DFT results

With LDA, we obtain for monoclinic LaBiO$_{2}$Se (P2$_{1}$/m) (remark: doubtful: it includes the strain energy of another functional's geometry) an E$_{form}$ of -2.23 eV per atom.
Calculations on cubic In$_{4}$Ni$_{4}$BiSb$_{3}$ (P-43m) with PET-OMat-S (machine-learned potential) yield an E$_{form}$ of -0.11 eV per atom.